compound; space group; system; theory; remark; isotropic hyperfine constant a(²⁵Mg) [MHz]; anisotropic ²⁵Mg hyperfine coupling constant b (A∥ = a + 2b) [MHz]
MgO; -; Mg monovacancy next to Ga at the Mg position, charge 0, spin 1/2, about Cs symmetry, nucleus: Mg with 6 O at 2.01 to 2.23 Å, 2.23 Å from the atom with the most spin; PBEsol on HSE06 geometries; "HSE06, which gave the structure, may spread the hole too far; the isotropic part lacks core polarization"; 2.70; -0.49
θ-Al2O3; C2/m; Mg on Al's site next to interstitial H, charge +1, spin 1/2, on the Al site with 6 O at a mean 1.93 Å, about C1 symmetry, nucleus: Mg with 6 O at 1.94 to 2.17 Å, part of the defect, 2.11 Å from the atom with the most spin; r2SCAN on HSE06 geometries; "HSE06, which gave the structure, may spread the hole too far; the isotropic part lacks core polarization"; 1.79; -0.15
alpha-quartz SiO2; No. 154; Mg at the Si position next to Ga at the Si position, charge 0, spin 1/2, about C1 symmetry, nucleus: Mg with 4 O at 1.83 to 2.27 Å, part of the defect, 2.13 Å from the atom with the most spin; DD-PBE0 on HSE06 geometries; the isotropic part lacks core polarization; 1.85; -0.24
4H-SiC; -; N at the C position next to Mg at the Si position, 4H polytype, charge +1, spin 1, on the hexagonal site of C and the quasi-cubic site of Si, about Cs symmetry, nucleus: Mg with 1 N at 2.04 Å and 3 C at 2.13 to 2.14 Å, part of the defect, 2.13 Å from the atom with the most spin; PBEsol on HSE06 geometries; the isotropic part lacks core polarization; 2.93; 1.21
β-Si3N4; -; Mg at the Si position next to Ge at the Si position, charge -1, spin 1/2, about Cs symmetry, nucleus: Mg with 4 N at 1.92 to 2.00 Å, part of the defect, 2.0 Å from the atom with the most spin; hybrid DFT (HSE06); the isotropic part lacks core polarization; 2.88; -0.18
GaN; -; Mg at the Ga position next to In at the Ga position, charge 0, spin 1/2, about C1 symmetry, nucleus: Mg with 4 N at 2.03 to 2.05 Å, part of the defect, 2.05 Å from the atom with the most spin; r2SCAN on HSE06 geometries; "may not be the lowest state of this charge; the cell is far too small for this state; sensitive to the k-mesh; the isotropic part lacks core polarization"; 1.50; -0.17
AlN; -; Zn at the Al position next to Mg at the Al position, charge +1, spin 3/2, about C1 symmetry, nucleus: Mg with 4 N at 1.98 to 2.25 Å, part of the defect, 2.25 Å from the atom with the most spin; PBEsol on HSE06 geometries; "the ground state is unsure; the isotropic part lacks core polarization"; 2.41; -0.46